DFT-r2SCAN predicts that a Zn atom (neighbours O at 1.95, 1.96 and 1.97 Å; nearest metal Ga at 2.68 Å; 4.86 Å from the defect) at an O vacancy holding one H (charge 0; as H on metal; the missing O was bonded to 1 Ga and 2 Zn; nearest metals Zn at 1.8 Å, Zn at 2.1 Å, Zn at 2.7 Å, Ga at 2.7 Å and Zn at 2.8 Å) in amorphous gallium-zinc oxide (1:5 Ga:Zn) (remark: not checked against measurements; a learned potential made the glass; the isotropic part lacks core polarization; this form is never the stable one in HSE06) has a contact hyperfine coupling to the Zn-67 nucleus of 259 MHz, a ⁶⁷Zn hyperfine coupling Axx (smallest-magnitude principal value) of 249 MHz, a ⁶⁷Zn hyperfine principal value (intermediate in magnitude) of 250 MHz and a principal ⁶⁷Zn HFCC (largest in magnitude) of 279 MHz.
DFT-r2SCAN predicts that a Zn atom (neighbours O at 1.88, 1.93 and 1.94 Å; nearest metal Ga at 2.84 Å; 2.52 Å from the defect) at an O vacancy (charge +1; the missing O was bonded to 2 Ga and 1 Zn; nearest metals Ga at 1.9 Å, Zn at 2.5 Å, Zn at 2.9 Å, Ga at 3.2 Å and Ga at 3.5 Å) in amorphous Ga-Zn oxide (Ga:Zn = 2:1) (remark: not checked against measurements; a learned potential made the glass; the isotropic part lacks core polarization; this form is never the stable one in HSE06) has a contact hyperfine coupling to the Zn-67 nucleus of 25.3 MHz, a ⁶⁷Zn hyperfine coupling Axx (smallest-magnitude principal value) of 22.2 MHz, a ⁶⁷Zn hyperfine principal value (intermediate in magnitude) of 23.3 MHz and a principal ⁶⁷Zn HFCC (largest in magnitude) of 30.5 MHz.
HSE06 on r²SCAN geometries predicts that a Zn atom (neighbours O at 1.96, 1.98, 2.01, 2.08 and 2.28 Å; nearest metal Ga at 2.86 Å; 4.99 Å from the defect) at an O vacancy holding one H (charge 0; as H on metal; the missing O was bonded to 1 In, 1 Ga and 1 Zn; nearest metals Ga at 2.1 Å, Zn at 2.2 Å, In at 2.2 Å, Zn at 3.3 Å and Zn at 3.5 Å) in amorphous In-Ga-Zn oxide (In:Ga:Zn = 1:3:6) (remark: not checked against measurements; a learned potential made the glass; it may ionize in a larger cell; the isotropic part lacks core polarization; this form is never the stable one in HSE06) has a contact hyperfine coupling to the Zn-67 nucleus of 27.5 MHz, a ⁶⁷Zn hyperfine coupling Axx (smallest-magnitude principal value) of 26.9 MHz, a ⁶⁷Zn hyperfine principal value (intermediate in magnitude) of 27.0 MHz and a principal ⁶⁷Zn HFCC (largest in magnitude) of 28.7 MHz.
DFT-r2SCAN gives a Zn atom (neighbours O at 1.87, 2.00 and 2.03 Å; nearest metal Zn at 2.75 Å; 1.94 Å from the defect) with the most spin in its sphere at an O vacancy with one H 2.7 Å away (charge 0; as H on metal; the missing O was bonded to 1 In and 3 Zn; the metals nearest to the vacant site are Zn at 1.8 Å, Zn at 1.9 Å, Zn at 1.9 Å, In at 2.6 Å and In at 2.9 Å) in amorphous indium-zinc oxide (1:2 In:Zn) (remark: not checked against measurements; a learned potential made the glass; it may ionize in a larger cell; the isotropic part lacks core polarization; this form is never the stable one in HSE06) a contact hyperfine coupling to the Zn-67 nucleus of 296 MHz, a ⁶⁷Zn hyperfine coupling Axx (smallest-magnitude principal value) of 284 MHz, a ⁶⁷Zn hyperfine principal value (intermediate in magnitude) of 287 MHz and a principal ⁶⁷Zn HFCC (largest in magnitude) of 316 MHz.
LAK on r²SCAN geometries gives a Zn atom (neighbours O at 1.88 and 1.93 Å; H at 1.74 Å; nearest metal Ga at 2.55 Å; 1.55 Å from the defect) at an O vacancy holding one H (charge 0; as H on metal; the missing O was bonded to 2 Ga and 1 Zn; nearest metals Zn at 1.6 Å, Ga at 1.9 Å, Ga at 2.1 Å, Zn at 3.1 Å and Zn at 3.5 Å) in amorphous gallium-zinc oxide (1:2 Ga:Zn) (remark: not checked against measurements; a learned potential made the glass; the isotropic part lacks core polarization; this form is never the stable one in HSE06) a contact hyperfine coupling to the Zn-67 nucleus of 43.3 MHz, a ⁶⁷Zn hyperfine coupling Axx (smallest-magnitude principal value) of 29.6 MHz, a ⁶⁷Zn hyperfine principal value (intermediate in magnitude) of 31.0 MHz and a principal ⁶⁷Zn HFCC (largest in magnitude) of 69.2 MHz.